Calculated properties

Formula	Space group	Case	Functional	Remark	Result	observed
Ge1 Hg1 Se2	-	two-dimensional structure, 2L, parallel orientation, Se eclipsing Se	DFT-PBEsol	doubtful	ionization energy 5.52 eV	-
S1 Se1 Ta1	-	two-dimensional structure, bilayer, 180° twist, Se on top of S	PBE+D3(BJ)	doubtful	work function 5.71 eV	-
monoclinic Cd1 Pb3 Se2 Te2	Cm, No. 8	superlattice with a 1 + 1 repeat	HSE06@PBE	-	calculated band gap 0.98 eV	-
rock salt HfN	-	-	DFT (LDA)	-	formation energy -2.19 eV/atom	formation enthalpy = -88.2 kcal/mol (B1, 298 K)
orthorhombic Al2 As2 Bi1 In2 Sb1	Pmm2, No. 25	superlattice with a 2 + 2 repeat	BLYP+D3(BJ)	-	volume 29.5 Å³/atom	-
Bi1 S1 Sb1 Te2	-	two-dimensional structure, 2L, parallel, top-layer Te over bottom-layer Sb	PBE+D3(BJ)	-	lattice constant a 4.173 Å; mean distance to the nearest neighbour 2.961 Å; height between the outermost atoms 16.98 Å; spacing of the two layers' centres 10.02 Å	-
trigonal Co1 Ni1 Te4	P-3m1, No. 164	superlattice with a 1 + 1 repeat	AM05	-	density of states within about 0.4 eV of the Fermi level 0.599 states/eV per atom	-
Hf2S2SeTe	Cm	-	DFT-r2SCAN	doubtful: it includes the strain energy of another functional's geometry	formation energy -1.53 eV/atom	-
orthorhombic Co1 Fe1 Ni1 Pd1	Pmmm, No. 47	-	LAK	-	density of states within about 0.4 eV of the Fermi level 0.448 states/eV per atom; spin polarisation near the Fermi level -46.82 %; largest spin moment on one atom 3.188 μB	-
tetragonal Mo1 O6 W1	P4mm, No. 99	superlattice with a 1 + 1 repeat	DFT-r2SCAN	-	formation energy -2.17 eV/atom	-
Sn1 Te2 Zn1	-	two-dimensional structure	PBE+D3(BJ)	doubtful	ionization energy 5.60 eV	-
hexagonal Al5 Nb1	P6_322, No. 182	-	DFT-PBEsol	-	formation energy -0.21 eV/atom	-
orthorhombic S1 Se1 Ti2	Pmc2_1, No. 26	superlattice with a 1 + 1 repeat	LAK	doubtful: the average over energy may be far from the value at the Fermi level itself, and can even change the other way	density of states within about 0.4 eV of the Fermi level 0.504 states/eV per atom	-
orthorhombic Co1 Cu2 Ni2 Rh1	Pmm2, No. 25	superlattice with a 1 + 1 repeat	PET-OMat-S (machine-learned potential)	-	bulk modulus 182 GPa	-
CoO2	-	sheet, two layers, turned 180°, O over O	PBE+D3(BJ)	-	lattice constant a 2.806 Å; mean distance to the nearest neighbour 1.871 Å; height between the outermost atoms 6.621 Å; spacing of the two layers' centres 4.745 Å	-
cubic Cr1 V1	Pm-3m, No. 221	superlattice with a 1 + 1 repeat	revPBE	-	density of states within about 0.4 eV of the Fermi level 0.884 states/eV per atom; Drude plasma energy (mean over directions) 7.481 eV; resistivity times mean free path, ρλ (mean over directions) 5.616 10⁻¹⁶ Ω m²	-
orthorhombic Al1 Ti1 W4	Cmmm, No. 65	superlattice with a 1 + 1 repeat	EAM (force field)	-	shear modulus (Hill average) 79.91 GPa; Young's modulus (Hill average) 208.1 GPa	-
hexagonal Co3 N1	P6_322, No. 182	-	DFT-PBEsol	-	volume 9.2 Å³/atom	-
trigonal N3 Nb1 Ta1 Zr1	P3m1, No. 156	-	DFT-r2SCAN	-	volume 11.1 Å³/atom	-
monoclinic Ca1 N1 Sr1	P2/m, No. 10	superlattice with a 1 + 1 repeat	DFT-r2SCAN	-	density 2.907 g/cm³; mean distance to the nearest neighbour 2.478 Å; lattice constant a 6.429 Å; lattice constant b 3.720 Å; lattice constant c 6.964 Å; β of the conventional cell 103.6 °	-
trigonal As2 Ba1 Pt2 Sr1	P-3m1, No. 164	-	SCAN	-	density of states within about 0.4 eV of the Fermi level 0.539 states/eV per atom	-
Ga2SeS	-	sheet, two layers, turned 180°, S over a hollow	HSE06@PBE	doubtful	ionization energy 5.87 eV	-
orthorhombic Ge2 Si2 Ti2 V1 Zr1	Pmmm, No. 47	superlattice with a 2 + 2 repeat	DFT-PBEsol	-	volume 15.2 Å³/atom	-
tetragonal Nb1 O8 Ta1 V2	P-4m2, No. 115	superlattice with a 2 + 2 repeat	DFT-PBEsol	-	density of states within about 0.4 eV of the Fermi level 0.499 states/eV per atom; spin polarisation near the Fermi level 88.23 %; largest spin moment on one atom 1.763 μB	-
Co2PdPtNi4	P2/m	1 + 1 superlattice	DFT-PBE	-	net magnetic moment 0.87 μB/atom	-
tetragonal S2 Se1 Te1 Zn4	P-4m2, No. 115	superlattice with a 1 + 1 repeat	DFT-PBE	-	mean electron effective mass 0.14 m_e	-
CdF2	-	sheet, two layers, parallel, F over a deeper F	PET-MAD-S 1.6+D3(BJ) (machine-learned potential)	-	binding energy of the two layers 0.282 J/m²	-
orthorhombic Cd2 Se2 Te1 Zn1	Imm2, No. 44	-	HSE06@PBE	-	calculated band gap 1.15 eV	-
Cd1 Sc2 Se4	-	two-dimensional structure, bilayer, 180° twist, Se on top of Sc	DFT-PBE	doubtful	electron affinity 4.11 eV	-
tetragonal Ga1 Nb6 Sb1	P-4m2, No. 115	superlattice with a 2 + 2 repeat	DFT-PBE	-	density 8.652 g/cm³; mean distance to the nearest neighbour 2.655 Å; lattice constant a 5.247 Å; lattice constant c 10.44 Å; mean distance from Ga to its 12 nearest neighbours 2.905 Å; mean distance from Sb to its 12 nearest neighbours 2.952 Å	-
WSTe	-	sheet	PBE+D3(BJ)	doubtful	ionization energy 4.36 eV	-
MoSe2	-	sheet, two layers, turned 180°, Se over Se	DFT-r2SCAN	-	electron affinity 3.95 eV	-